DFT results

GeBi2Se2Te2 (R3m) by LAK -> hole effective mass m<sub>h</sub>* harmonically averaged over directions 0.745 m_0
Sn<sub>3</sub>S<sub>2</sub>Se<sub>4</sub> (C2/m, monoclinic) by DFT (LDA) -> hole effective mass m<sub>h</sub>* harmonically averaged over directions 0.516 m_0, arithmetic mean of the Voigt and Reuss shear moduli 22.24 GPa, Young's modulus E in the Hill approximation 55.98 GPa, Voigt-Reuss-Hill Poisson ratio ν<sub>VRH</sub> 0.259
ZrGeSi<sub>4</sub>N<sub>8</sub> (Pm, monoclinic) by GLLB-SC -> hole effective mass m<sub>h</sub>* harmonically averaged over directions 1.584 m_0
ordered Mg<sub>0.5</sub>Cd<sub>0.5</sub>GeP<sub>2</sub> (I-4, tetragonal) by vdW-DF-cx -> hole effective mass m<sub>h</sub>* harmonically averaged over directions 0.225 m_0, arithmetic mean of the Voigt and Reuss shear moduli 30.91 GPa, Young's modulus E in the Hill approximation 79.82 GPa, highest Gamma-point phonon wavenumber of the calculated cell 378.4 cm^-1, ΔE<sub>mix</sub> vs. I-42d MgGeP<sub>2</sub> and I-42d CdGeP<sub>2</sub> -1.388 meV per atom, Voigt-Reuss-Hill Poisson ratio ν<sub>VRH</sub> 0.291
ordered In<sub>0.25</sub>Ga<sub>0.75</sub>Se<sub>0.25</sub>S<sub>0.75</sub> (P3m1, trigonal) by PBE+D3(BJ) -> hole effective mass m<sub>h</sub>* harmonically averaged over directions 0.343 m_0
AlY<sub>2</sub>LaO<sub>6</sub> (Cmc2<sub>1</sub>, orthorhombic) by RPBE -> hole effective mass m<sub>h</sub>* harmonically averaged over directions 2.041 m_0
tetradymite-type Bi<sub>2</sub>Te<sub>2</sub>Se (R-3m, rhombohedral), two-dimensional crystal, 2L by DFT (r2SCAN) -> hole effective mass m<sub>h</sub>* harmonically averaged over directions 0.576 m_0
Sn2SSe (Pmc21), sheet, 1 layer by rev-vdW-DF2 -> hole effective mass m<sub>h</sub>* harmonically averaged over directions 0.221 m_0
Mg2ZnCd3SSe5 (P3m1) by r²SCAN+rVV10 -> hole effective mass m<sub>h</sub>* harmonically averaged over directions 0.433 m_0, ΔE<sub>mix</sub> vs. P3m1 Mg<sub>2</sub>Zn<sub>4</sub>SSe<sub>5</sub> and P3m1 Mg<sub>2</sub>Cd<sub>4</sub>SSe<sub>5</sub> 20.48 meV per atom
InGaAlP3 (P3m1) by DFT-PBE -> hole effective mass m<sub>h</sub>* harmonically averaged over directions 0.235 m_0, arithmetic mean of the Voigt and Reuss shear moduli 41.52 GPa, Young's modulus E in the Hill approximation 104.4 GPa, C<sub>11</sub> 132.3 GPa, C<sub>12</sub> 43.01 GPa
ordered NaCl<sub>0.6</sub>I<sub>0.4</sub> (C2/m, monoclinic) by PW91 -> hole effective mass m<sub>h</sub>* harmonically averaged over directions 1.138 m_0
SrTe<sub>2</sub>O<sub>6</sub> (Cmcm, orthorhombic) by DFT-PBEsol (remark: doubtful) -> hole effective mass m<sub>h</sub>* harmonically averaged over directions 2.466 m_0
o-SiP, two-dimensional crystal, 2L by LAK -> hole effective mass m<sub>h</sub>* harmonically averaged over directions 2.436 m_0
InY<sub>2</sub>N<sub>3</sub> (Pmmm, orthorhombic) by DFT-PBEsol -> hole effective mass m<sub>h</sub>* harmonically averaged over directions 0.306 m_0, arithmetic mean of the Voigt and Reuss shear moduli 108.9 GPa, Young's modulus E in the Hill approximation 268.8 GPa, highest Gamma-point phonon wavenumber of the calculated cell 567.8 cm^-1, Voigt-Reuss-Hill Poisson ratio ν<sub>VRH</sub> 0.234, polycrystalline longitudinal sound velocity 6.834 km s⁻¹
ZnCdGeSiO6 (R3) by DFT-PBEsol (remark: doubtful) -> hole effective mass m<sub>h</sub>* harmonically averaged over directions 2.201 m_0
PbO (Pmn2<sub>1</sub>, orthorhombic), two-dimensional crystal, 2L by DFT (LDA) -> hole effective mass m<sub>h</sub>* harmonically averaged over directions 2.418 m_0
TaCu<sub>3</sub>Se<sub>2</sub>S<sub>2</sub> (Cmm2, orthorhombic) by DFT-PBEsol -> hole effective mass m<sub>h</sub>* harmonically averaged over directions 0.611 m_0, ΔE<sub>mix</sub> vs. P-43m Cu<sub>3</sub>TaS<sub>4</sub> and P-43m Cu<sub>3</sub>TaSe<sub>4</sub> -3.727 meV per atom
LaSi<sub>2</sub>NbO<sub>8</sub> (I-4m2, tetragonal) by DFT-PBEsol (remark: doubtful) -> hole effective mass m<sub>h</sub>* harmonically averaged over directions 1.262 m_0
α-PbO2-type GeO2 (Pbcn) by DFT (r2SCAN) (remark: doubtful) -> hole effective mass m<sub>h</sub>* harmonically averaged over directions 0.958 m_0
Ti2N2ClBr (Pmm2), sheet, 1 layer by PBE+D3(BJ) -> hole effective mass m<sub>h</sub>* harmonically averaged over directions 0.200 m_0
ordered In<sub>0.6</sub>Al<sub>0.4</sub>As<sub>0.8</sub>P<sub>0.2</sub> (P1, triclinic) by DFT-PBEsol -> hole effective mass m<sub>h</sub>* harmonically averaged over directions 0.110 m_0
AlInCdO<sub>4</sub> (Imma, orthorhombic) by DFT (r2SCAN) (remark: doubtful) -> hole effective mass m<sub>h</sub>* harmonically averaged over directions 1.438 m_0
Cd<sub>2</sub>Pb<sub>3</sub>S<sub>3</sub>Te<sub>2</sub> (R3m, rhombohedral) by DFT-PBEsol -> hole effective mass m<sub>h</sub>* harmonically averaged over directions 0.481 m_0
zincblende AlP by DFT-PBEsol -> hole effective mass m<sub>h</sub>* harmonically averaged over directions 0.340 m_0, highest Gamma-point phonon wavenumber of the calculated cell 434.6 cm^-1
Nb<sub>2</sub>Y<sub>3</sub>La<sub>3</sub>O<sub>14</sub> (C2, monoclinic) by DFT (r2SCAN) -> hole effective mass m<sub>h</sub>* harmonically averaged over directions 1.753 m_0
Bi<sub>2</sub>BaCl<sub>8</sub> (C2/m, monoclinic) by DFT-PBEsol -> hole effective mass m<sub>h</sub>* harmonically averaged over directions 1.200 m_0
BaPbS2 (R-3m) by DFT-PBEsol (remark: doubtful) -> hole effective mass m<sub>h</sub>* harmonically averaged over directions 0.358 m_0
ordered Ga<sub>0.6</sub>Al<sub>0.4</sub>As<sub>0.2</sub>Sb<sub>0.8</sub> (Cm, monoclinic) by DFT (LDA) -> hole effective mass m<sub>h</sub>* harmonically averaged over directions 0.074 m_0
Al<sub>2</sub>Ga<sub>2</sub>SiO<sub>8</sub> (C2/m, monoclinic) by DFT-PBE -> hole effective mass m<sub>h</sub>* harmonically averaged over directions 3.617 m_0, arithmetic mean of the Voigt and Reuss shear moduli 97.24 GPa, Young's modulus E in the Hill approximation 245.6 GPa, Voigt-Reuss-Hill Poisson ratio ν<sub>VRH</sub> 0.263, polycrystalline longitudinal sound velocity 8.318 km s⁻¹
SnGeSi<sub>4</sub> (Imm2, orthorhombic) by DFT-PBEsol (remark: doubtful: the gap is so narrow that the bands may be inverted) -> hole effective mass m<sub>h</sub>* harmonically averaged over directions 0.151 m_0
In<sub>2</sub>ScN<sub>3</sub> (Immm, orthorhombic) by DFT-PBEsol -> hole effective mass m<sub>h</sub>* harmonically averaged over directions 0.426 m_0, ΔE<sub>mix</sub> vs. Fm-3m ScN and Fm-3m InN 52.03 meV per atom
BiSbTe3 (R3m), sheet, 3 layers by PBE+D3(BJ) -> hole effective mass m<sub>h</sub>* harmonically averaged over directions 0.334 m_0